{"compound": "a parallel bilayer of BN midway between Ab Bc and Ab Ca stacking", "system": "at -2% biaxial strain, sites lettered from the bottom, anions in capitals", "method": "r2SCAN+rVV10", "remark": "not checked against measurements", "energy relative to Ab Bc stacking [meV per unit cell]": 4.16, "interlayer spacing d (between the facing atomic planes) [Å]": 3.324}